crystal, symmetry, case, theory, remark, result
cubic rubidium trifluorocadmate, No. 221, -, CHGNet 0.3.0+D3(BJ) (machine-learned potential), -, volume 17.9 Å³/atom
Pb₄SSeTe₂, No. 10, -, HSEsol, -, calculated band gap 0.77 eV
HfMoN2, P-6m2, on the lattice of HfZrN2, SCAN, -, density of states within about 0.2 eV of the Fermi level 0.641 states/eV per atom
GaInO₃, No. 62, -, PBEsol, doubtful: two programs disagree under PBEsol, hole mass (harmonic mean over directions) 2.913 m_e